{"compound": "tetragonal (P42/nmc) Hf0.5Zr0.5O2 with Si on 3.12% of the cation sites and uncompensated vacancies on 3.12% of the O sites", "system": "stress-free, one quasi-random Zr16Hf15SiO62 cell", "method": "HSE", "remark": "not checked against measurements; the tetragonal cell is distorted, and is tetragonal only on average", "orientationally averaged ε∞": 4.90}
{"compound": "amorphous Si2N2O surface terminated with 1.7 NH2, 3.4 OH and 3.4 NH groups per nm²", "system": "reaction O-H* + Si2H6 → O-SiH3* + SiH4, surface cell area 1.18 nm², p = 10 Pa", "method": "transition-state theory on ωB97M-V//r²SCAN+rVV10", "remark": "r2SCAN+rVV10 missed its lab check on sticking probabilities; its edge-sharing tetrahedra may be unusually reactive; one patch of a glass that a learned potential made; the slab has a lower form; with estimated vibrations", "log10 of the site-normalised net rate (s⁻¹) at 150 °C, parallel reactions not considered": -14.7, "log10 of the site-normalised net rate (s⁻¹) at 250 °C, parallel reactions not considered": -11.9, "log10 of the site-normalised net rate (s⁻¹) at 350 °C, parallel reactions not considered": -9.9, "log10 of the site-normalised net rate (s⁻¹) at 450 °C, parallel reactions not considered": -8.5}
{"compound": "gaseous Te(CF3)2", "system": "name: bis(trifluoromethyl)tellurium", "method": "binary-encounter-Bethe (BEB) theory on Hartree-Fock orbitals with an ωB97M-V threshold", "remark": "not checked against measurements", "Maxwellian electron-impact ionization rate coefficient at Te = 2 eV [m³/s]": 2.4e-16, "Maxwellian electron-impact ionization rate coefficient at Te = 3 eV [m³/s]": 1.7e-15, "Maxwellian electron-impact ionization rate coefficient at Te = 5 eV [m³/s]": 1.1e-14, "Maxwellian electron-impact ionization rate coefficient at Te = 10 eV [m³/s]": 6.2e-14}
{"compound": "a-GaZnO (Ga:Zn = 1:1)", "system": "Zn atom (bonded to 4 O; 3.25 Å from the defect) at interstitial H (charge +1; as a hydroxyl; nearest metals Zn at 2.3 Å, Zn at 2.4 Å, Zn at 2.5 Å, Zn at 2.8 Å and Zn at 3.2 Å)", "method": "LAK on r²SCAN geometries", "remark": "such values missed their lab check; a learned potential made the glass", "⁶⁷Zn quadrupolar coupling constant C_Q [MHz]": -15.6}
{"compound": "GaAs (gallium(III) arsenide)", "system": "Ir at an interstitial site, spin magnetic moments of 1 and 0 μB in charge states 0 and -1, respectively", "method": "HISS", "remark": "this method missed its lab check", "acceptor ionization energy (-/0) [eV]": 1.31, "Ec − ε(-/0) [eV]": 0.41}
{"compound": "two-atom system of uncharged Rb and Cd in free space", "system": "lowest-lying state found, unrestricted orbitals", "method": "scalar-relativistic CCSD(T)", "remark": "unlike r2SCAN's", "net number of unpaired spins at a separation of 0.4 Å": 1, "net number of unpaired spins at a separation of 0.5 Å": 1}
{"compound": "two-atom system of uncharged Tc and Tl in free space", "system": "lowest-lying state found, measured from the free-atom dissociation limit", "method": "scalar-relativistic ωB97M-V", "remark": "not checked against measurements; lacks spin-orbit coupling, which matters here", "V(r = 1.1 Å) [eV]": 183.5, "V(r = 1.2 Å) [eV]": 120.8, "V(r = 1.3 Å) [eV]": 80.39, "V(r = 1.4 Å) [eV]": 53.79, "V(r = 1.5 Å) [eV]": 36.15, "V(r = 1.6 Å) [eV]": 24.18}
{"compound": "amorphous In-Ga-Zn oxide (In:Ga:Zn = 1:3:6)", "system": "Ga atom (bonded to 4 O; 3.98 Å from the defect) at an O vacancy (charge 0; the missing O was bonded to 1 Ga and 3 Zn; nearest metals Zn at 2.1 Å, Zn at 2.1 Å, Zn at 2.5 Å, Ga at 2.6 Å and Ga at 3.1 Å)", "method": "LAK on r²SCAN geometries", "remark": "such values missed their lab check; a learned potential made the glass", "C_Q (e²qQ/h) of ⁷¹Ga [MHz]": -14.8}